Computed values

r²SCAN run on one nitrogen atom introduced into the amorphous Ta75Si25 structure, results from individual cells averaged (remark: not checked against measurements; a learned potential made the glass) finished: ΔE_ZPE for the activation energy of permeation from N2(g) = 0.00 eV